Simulation summary

With r2SCAN, we obtain for Au₂V₄C₃(0001) [#164] (remark: on (0001), next to Au) a barrier to splitting gaseous H2O in r2SCAN of 1.77 eV, a barrier to splitting adsorbed H2O in r2SCAN of 2.01 eV and a transition-state energy for splitting H2O in r2SCAN of 1.77 eV.

With r2SCAN, we obtain for the (001) surface of Mn3N [P4/nmm] (remark: on (001), next to Mn) a barrier to splitting gaseous H2O in r2SCAN of 1.22 eV, a barrier to splitting adsorbed H2O in r2SCAN of 1.68 eV, a transition-state energy for splitting H2O in r2SCAN of 1.22 eV and an energy of H2O's fragments side by side in r2SCAN of 0.84 eV.

With r2SCAN, we obtain for the (001) surface of Hf8C3N4 [C2/m] (remark: on the Hf4CN3 side of (001), with the saddle 0.64 eV below the gas) a barrier to splitting gaseous H2O in r2SCAN of 0.00 eV.

With r2SCAN, we obtain for the (110) surface of Ta5Zn [Cmmm] (remark: on the first side of (110), with the saddle 0.85 eV below the gas) a barrier to splitting gaseous H2O in r2SCAN of 0.00 eV.

With r2SCAN, we obtain for Ga₄ZnPtIr₅Mg(010) [#44] (remark: on the MgIrPtZn side of (010), with the saddle 0.02 eV below the gas) a barrier to splitting gaseous H2O in r2SCAN of 0.00 eV.

With r2SCAN, we obtain for the (001) surface of W6GeSi [P4mm] (remark: on the Si side of (001), with the saddle 0.03 eV below the gas) a barrier to splitting gaseous H2O in r2SCAN of 0.00 eV.

With r2SCAN, we obtain for Ir₈Ni₁₂FeRe₂B₆(111) [#225] (remark: on the ReB3 side of (111), with the saddle 0.06 eV below the gas) a barrier to splitting gaseous H2O in r2SCAN of 0.00 eV.

Calculations on Au₂Os₂NbTi₂(001) [#139] with r2SCAN (remark: on (001), next to Au) yield a barrier to splitting gaseous H2O in r2SCAN of 1.07 eV, a barrier to splitting adsorbed H2O in r2SCAN of 1.30 eV, a transition-state energy for splitting H2O in r2SCAN of 1.07 eV and an energy of H2O's fragments side by side in r2SCAN of 0.61 eV.